Ge solute at the Σ13 (510)/[001] symmetrical tilt grain boundary of bcc Mo, solute coverage of one atom per 0.76 nm² by RPBE (remark: the same calculation in r2SCAN missed its lab check) -> segregation energy at the preferred site with respect to the substitutional position in bulk Mo (negative = exothermic) -0.88 eV